Computed values

When an O vacancy near the interface of amorphous HfO2 on amorphous Al2O3 (0.5 Å into the amorphous HfO2 from interface 2, at a site bonded to 1 Al + 3 Hf) is calculated with hybrid DFT (HSE06) (remark: one site in one model; not converged with the cell's size; a lower structure may be missing; this method missed its lab check), the effective correlation energy U (charge +1) is -0.98 eV.
When one impact of a neutral 5 eV Ar atom on graphite cut parallel to the (0001) plane (snapshot at maximum force on the projectile, 60° off normal, 0 K slab, initial line of flight 1.62 and 0.99 Å from two outermost-layer C atoms) is calculated with RPBE on r2SCAN geometries (remark: not checked against measurements; one trajectory, not a mean), the potential energy (relative to the slab at rest and the projectile far away) is 1.12 eV.